Computed values

## gallium monoarsenide, pair made of a B dopant on a Ga site and a Ga vacancy, charge -2, spin 1/2, about Cs symmetry, nucleus: Ga with 4 As at 2.45 to 2.49 Å, 6.1 Å from the atom with the most spin, mean of 2 alike
HSE06 hybrid DFT results
remark: the isotropic part lacks core polarization
⁶⁹Ga A-tensor eigenvalue of least magnitude: 39.7 MHz
gallium-69 hyperfine parameter along the principal axis of second-strongest coupling: 40.2 MHz
⁶⁹Ga principal hyperfine coupling constant (largest in magnitude): 56.2 MHz

## β-Ga2O3 (C2/m), K on Ga's site, charge +1, spin 3/2, on the Ga site with 4 O at a mean 1.84 Å, about C1 symmetry, nucleus: Ga with 6 O at 1.93 to 2.09 Å, 1.98 Å from the atom with the most spin
HSE06 hybrid DFT results
remark: a lower, rearranged state exists; the isotropic part lacks core polarization
⁶⁹Ga A-tensor eigenvalue of least magnitude: -28.3 MHz
gallium-69 hyperfine parameter along the principal axis of second-strongest coupling: -28.6 MHz
⁶⁹Ga principal hyperfine coupling constant (largest in magnitude): -28.8 MHz

## gallium mononitride, pair made of a F dopant on a N site and a Mn dopant on a Ga site, charge +2, spin 2, about Cs symmetry, nucleus: Ga with 4 N at 1.94 to 1.97 Å, 3.3 Å from the atom with the most spin
HSE06 hybrid DFT results
remark: the isotropic part lacks core polarization
⁶⁹Ga A-tensor eigenvalue of least magnitude: 15.6 MHz
gallium-69 hyperfine parameter along the principal axis of second-strongest coupling: 15.7 MHz
⁶⁹Ga principal hyperfine coupling constant (largest in magnitude): 18.6 MHz